At the SevenNet-l3i5 (machine-learned potential) level, bixbyite In2O3 (Ia-3) (under biaxial strain of +1.5% in the (111) plane, other dimensions fixed) shows an energy relative to the unstrained cell of 5.855 meV/atom and a mean in-plane stress, positive in tension of 4.408 GPa.